{"formula": "amorphous MgSiO₃ with one added Mg atom", "case": "q = +2, mean over supercells", "xc": "HSE06 on r²SCAN geometries", "remark": "not checked against measurements; a learned potential made the glass", "barrier to migrate 10 Å from its lowest site [eV]": 2.28}
{"formula": "amorphous indium gallium zinc oxide with an atomic ratio of In:Ga:Zn = 4:2:3", "case": "In atom (bonded to 5 O; 3.57 Å from the defect) at an O vacancy (charge 0; the missing O was bonded to 2 In and 1 Ga; nearest metals Ga at 1.4 Å, In at 1.8 Å, In at 2.3 Å, Zn at 2.7 Å and Zn at 3.4 Å)", "xc": "LAK on r²SCAN geometries", "remark": "such values missed their lab check, which had only other elements; a learned potential made the glass; the sign means little, as η is near 1", "quadrupole coupling C_Q of ¹¹⁵In [MHz]": -163}